Calculated properties

BaZn<sub>3</sub>(BO<sub>3</sub>)<sub>2</sub>F<sub>2</sub> (P-3, trigonal), (01-12) face, outermost layer ZnO<sub>2</sub>F, subsurface O, from the bulk band edges | DFT (r2SCAN) | ionization potential (IP) 7.01 eV
Sc5NiCu4 (P4/mmm), (100) surface, ending in 5 Sc over NiCu4 | DFT (r2SCAN) | vacuum work function 3.43 eV
Sr<sub>3</sub>Sc<sub>2</sub>O<sub>6</sub> (I4/mmm, tetragonal), (101) face, outermost layer ScO, subsurface O | DFT (r2SCAN) | Δz of surface Sc (positive away from the slab center) -0.16 Å | Δz of surface O (positive away from the slab center) 0.05 Å
Ba<sub>2</sub>ReO<sub>5</sub> (Pnma, orthorhombic), (100) face, outermost layer BaO<sub>2</sub> (out of BaReO<sub>2</sub>), subsurface O, Re (out of BaReO<sub>2</sub>) and BaO, from the bulk band edges | hybrid DFT (HSE06) | ionization potential (IP) 3.38 eV